Calculated properties

formula  space group  theory  remark  E_form [eV per atom]  observed
rhombohedral Bi2PbSnO6  R3, no. 146  HSE06 hybrid DFT  doubtful: it includes the strain energy of another functional's geometry  -1.21  -
monoclinic In5AlAs2P2Sb2  Pm, no. 6  DFT-LDA  doubtful: it includes the strain energy of another functional's geometry  -0.17  -
orthorhombic Ca3HfTi2Ir3Ga3  Imm2, no. 44  HSE06 hybrid DFT  -  -0.50  -
GeP  R3m  HSE06+D3(BJ)  doubtful: it includes the strain energy of another functional's geometry  0.01  GeP (C2/m): formation enthalpy -21 kJ/mol (298.15 K)